Within r²SCAN+D3(BJ)-ATM+SOC, NbWMo4 (Cmm2) is found to have a volume of 15.9 Å3/atom.
AuSbSe2 (R-3m) (on the lattice of AuIrSe2) was studied in vdW-DF-C09, where its near-Fermi-level density of states (DOS, window half-width ≈ 0.2 eV) equals 0.070 states/eV per atom.